Calculated properties

Formula  System  Method  Remark  Infrared intensity (per cell, field normal to the surface) [km/mol]
H/Si(110) (H-capped everywhere but the reacting site)  band of the umbrella of SiH3 bonded to Ge (one mode per cell) at the reacting site after the step SiH4(g) → SiH3* + H* (at two bonded surface atoms (bare Ge and bare Ge)), 1.3 nm² cell  rev-vdW-DF2  not checked against measurements; the product may have lower forms  110
α-cristobalite SiO2(101) surface with 4.9 single silanol groups per nm²  band of the O-H stretch of OH bonded to Si (2 modes per cell) at the reacting site before the step O-H* + Si(nPr)Cl3 → O-SiCl3* + C3H8, 1.6 nm² cell  GGA-PBEsol  not checked against measurements  3.4